Computed values

hcp cadmium metal [P6_3/mmc] by optPBE-vdW (remark: doubtful) -> mean Fermi velocity 11.22 10⁵ m/s
SrCaPCl [P3m1] by DFT-PBEsol (remark: without LO-TO splitting) -> top optical phonon 253 cm⁻¹